Ca2TeH2 [I4/mmm]; r²SCAN-L; hole effective mass (harmonic mean over directions): 0.564 m_e
Na2PdF3Br [Amm2]; HSE (remark: doubtful); hole effective mass (harmonic mean over directions): 0.871 m_e
NaCa2AsO [P4/mmm]; mBEEF; hole effective mass (harmonic mean over directions): 0.275 m_e
Rb3I2Cl [Cmcm]; GGA-PBEsol; hole effective mass (harmonic mean over directions): 1.277 m_e; VRH shear modulus G: 5.44 GPa; VRH-averaged elastic modulus E: 14.08 GPa; highest zone-center phonon frequency of the computed cell: 102.8 1/cm; mixing energy relative to RbI and RbCl in the P63/mmc structure: 18.81 meV per atom; polycrystalline Poisson's ratio ν (Hill average): 0.295